First-principles data

At the harmonic transition-state theory on rev-vdW-DF2 level, the reaction SiO* → O* + Si* on Si-terminated TaSi2(10-12) (remark: this method missed its lab check on barriers; the surface itself rearranges) shows a log10 of the backward rate constant in s⁻¹ (300 °C, per site at unit coverages) of 5.4.
At the ωB97M-V without VV10//ωB97X-D3(BJ) level, gaseous YEtCl2 (name: dichloro(ethyl)yttrium) shows a dipole moment of 2.90 D.
According to r2SCAN+rVV10//rev-vdW-DF2, C2H2* → CHC* + H* on Ru(0001) (remark: the same calculation in rev-vdW-DF2 missed its lab check) has an activation barrier from the adsorbed reactant of 0.65 eV and an energy of the transition state relative to the gas-phase reactant of -2.85 eV.
At the ωB97M-V//r2SCAN+rVV10 level, the reaction Mg* + AlCl3(g) → [1 Al in Mg's place, with 1 Cl adsorbed]* + MgCl2(g) at a top Mg atom (originally bonded to 5 O) on pristine MgO(100) surface (surface area of 1.41 nm² per cell) (remark: not checked against measurements) shows a reaction energy of the conversion of -0.74 eV.
At the rev-vdW-DF2//r2SCAN+rVV10 level, the reaction Si2H6 → SiH2(SiH3)* + H* on amorphous Al2O3 with 7.2 OH/nm² (A = 1.11 nm² per cell) (remark: r2SCAN+rVV10 missed its lab check on barriers; a lower path may exist; includes a surface proton's move; one patch of a glass that a learned potential made; the saddle may be that of another motion; the slab has a lower form) shows an activation barrier (from the adsorbed state) of 1.43 eV.
According to DFT (r2SCAN), an In atom (bonded to 5 O; 2.91 Å from the defect) at an O vacancy holding two H (charge 0; as two H on metals; the missing O was bonded to 3 In and 1 Zn; nearest metals Zn at 1.9 Å, In at 2.1 Å, In at 2.2 Å, In at 2.7 Å and Zn at 3.2 Å) in amorphous In-Zn oxide (In:Zn = 1:1) (remark: such values missed their lab check, which had only other elements; a learned potential made the glass) has a quadrupole coupling C_Q of ¹¹⁵In of 208 MHz and a field-gradient asymmetry η of 0.14.
According to DFT (PBEsol), the point defect v(Si) in VSi2 (P6_222, no. 180) (remark: the same calculation in r2SCAN missed its lab check on diffusion in compounds) has an effective formation energy (stoichiometric crystal at 300 °C) of 2.21 eV.
According to DD-r2SCAN, the point defect Hg(Si) in zinc-blende SiGe (ordered alloy, total magnetic moment 3 μB for q = +1 and 2 μB for q = 0) (remark: the spin is unsure; such values missed their lab check) has a vertical emission energy if radiative (electron capture at charge +1) of 0.97 eV and a vertical photoionization energy (hole release from charge +1) of 0.13 eV.
According to r2SCAN-D4//ωB97X-D3(BJ), the gas-phase dissociative ionization e⁻ + Sn(tBu)(NMe2)2 → Sn(NMe2)2 + tBu⁺ + 2 e⁻ (remark: not checked against measurements) has a thermochemical threshold energy at 0 K of 7.25 eV.
At the rev-vdW-DF2 level, the band of the twist of GeH2 bonded to two Si (mixed with the wag of GeH2 bonded to two Si; one mode per cell) at the reacting site before the step Cl* + H* → HCl(g) (with one atom from each of two neighbouring top atoms that aren't dimerised (GeH-Cl and GeH-H); each site atom also has an outer H) on H/Si(001)-(2×1) (fully covered apart from the reacting sites) (in-plane cell area of 2.4 nm²) (remark: not checked against measurements) shows an infrared intensity (per cell, field normal to the surface) of 0.0 km/mol.
According to optB88-vdW//rev-vdW-DF2, RuH(PF3)3 adsorbed on Al-terminated RuAl(100) (remark: the same calculation in rev-vdW-DF2 missed its lab check) has a formation energy (against Ru(s), HF(g), PH3(g) and H2(g)) of -8.70 eV.
At the LDA + Kubo-Greenwood on PBEsol geometries level, randomly placed Ni atoms on Al sites in Ni2Al3 (P-3m1) (6.0 per 100 lattice sites, or 10% of the Al sites, atoms at rest, averaged over directions) (remark: not checked against measurements) shows a residual resistivity of 51.6 μΩ cm and a residual resistivity per defect concentration of 8.6 μΩ cm per % of sites.